Simulation summary

Within DFT-HSE06, interstitial W (W_i) in monoclinic hafnia [P21/c, monoclinic] (charge +1, spin 1/2, about C1 symmetry, nucleus: W with 6 O at 2.09 to 2.21 Å and 4 Hf at 2.59 to 2.84 Å, part of the defect and with the most spin) (remark: transition-metal guests' couplings missed their lab check; much of the isotropic part may be the PAW potential's error; the PAW potential made test molecules' isotropic parts too large; the orbital term is left out, and may be large; the isotropic part lacks core polarization; in a test radical the isotropic part was over 25% off the all-electron value) is found to have a ¹⁸³W A-tensor principal component with the smallest absolute value of 221 MHz, a tungsten-183 principal hyperfine parameter (middle by magnitude) of 239 MHz and a largest-magnitude principal value of the ¹⁸³W hyperfine tensor of 270 MHz.